First-principles data

DFT-r2SCAN predicts that TiSi2 in Fddd (C54 structure, axes b < a < c, in compression along [001], other stresses relaxed) (remark: past the first instability in r2SCAN) has a shortest Ti-Si distance (among the unstrained crystal's neighbours, at the highest stress) of 2.32 Å, a longest Ti-Si distance (among the unstrained crystal's neighbours, at the highest stress) of 3.01 Å, a shortest Si-Si distance (among the unstrained crystal's neighbours, at the highest stress) of 2.33 Å and a longest Si-Si distance (among the unstrained crystal's neighbours, at the highest stress) of 3.00 Å.

DFT-r2SCAN predicts that a C11b MoSi2 bicrystal with Ti-for-Mo substitution at its (112)[1-10] symmetric tilt boundary (2.44 solutes per nm² of boundary) has a shortest Ti-Si distance of 2.58 Å, a Bader charge of the Ti solute of 1.31 e and an expansion normal to the boundary, relative to the clean one of 0.05 Å.